Calculated properties

formula & symmetry & theory & result \\
\hline
La3Cu2Zn2As4 & P-3m1 & r2SCAN & nearest-neighbour bond length d(Cu–As) 2.41 Å; nearest-neighbour bond length d(Zn–As) 2.49 Å; nearest-neighbour bond length d(La–As) 3.13 Å; nearest-neighbour bond length d(La–Cu) 3.21 Å \\
tetragonal Cr$_{2}$NiRu & P4/mmm, #123 & r2SCAN & reflectivity for light of wavelength 450 nm 63 %; reflectivity for light of wavelength 550 nm 65 %; reflectivity for light of wavelength 633 nm 61 %; reflectivity for light of wavelength 650 nm 60 % \\
rhombohedral TlPbBr$_{3}$ & R3c, #161 & r²SCAN shifted to the HSE06 gap with spin–orbit coupling & ordinary refractive index at 589 nm 2.48; refractive index n$_{c}$ at 589 nm 2.38 \\
tetragonal CsMnSb & P4/nmm, #129 & r²SCAN+rVV10 & energy above hull (E$_{hull}$) 0.0 meV per atom; cohesive energy (E$_{coh}$) 2.88 eV atom⁻¹; density 5.16 g/cm³; formation enthalpy with spin-orbit coupling -0.539 eV atom⁻¹ \\
hexagonal Rb$_{2}$Mo$_{3}$O$_{9}$(SeO$_{3}$) & P6$_{3}$, #173 & r2SCAN & linear pressure coefficient of E$_{g}$ -8.9 meV/GPa; calculated band gap volume deformation potential 0.33 eV; calculated hydrostatic deformation potential of the lowest direct gap (dE/d ln V) 0.34 eV; bulk modulus (K) 36.8 GPa \\
rhombohedral AgHf$_{4}$S$_{8}$ & R$\bar{3}$m, #166 & r2SCAN & N(E$_{F}$) including spin-orbit coupling 0.37 per eV per atom \\
monoclinic Li$_{3}$ScBr$_{4}$Cl$_{2}$ & C2, #5 & r2SCAN & modulus of the chlorine nuclear quadrupole coupling e²Qq/h 5.94 MHz; highest Cl NQR frequency 3.30 MHz \\
Ba2GaGe & Amm2 & r2SCAN & 4s-projected electron count per Ge site in the occupied bands 1.6; barycentre of the filled part of the Ge 4s band referenced to the Fermi energy -7.78 eV; 4p-projected electron count per Ge site in the occupied bands 3.7; barycentre of the filled part of the Ge 4p band referenced to the Fermi energy -1.61 eV \\
orthorhombic Sc$_{3}$Mn$_{2}$RuGe$_{3}$ & Amm2, #38 & r2SCAN & net magnetization 0.00 μB/atom \\
Sr5Zn6 & Cmmm & r2SCAN & Drude plasma frequency 3.75 eV; square root of the mean-square Fermi velocity 4.40 ×10⁵ m/s; electrical resistivity times electron MFP 17.5 ×10⁻¹⁶ Ω m²; minimum plasma frequency 2.50 eV; plasma frequency along the direction where it is highest 4.53 eV; resistivity–mean free path product along the best axis 12.6 ×10⁻¹⁶ Ω m² \\
HgCd2S3 & Cmc21 & r²SCAN+rVV10 & compression modulus 62 GPa \\
trigonal RhPtCu & P3m1, #156 & r2SCAN & magnetization 0.14 T; degree of spin polarisation at the Fermi energy 4 % \\